Computed values

(0001) D019 Ti3Ga surface, film thickness 6.9 Å by r²SCAN => work function 4.13 eV
(100) monoclinic Hf6CN5 surface [No. 12], film thickness 13.5 Å by AM05 => work function 1.97 eV